Simulation summary

| Crystal | Theory | Remark | Calculated smallest direct gap [eV] |
|---|---|---|---|
| calcite-type CoCO3 | PBEsol | doubtful: the gap is so narrow that the bands may be crossed or inverted | 0.282 |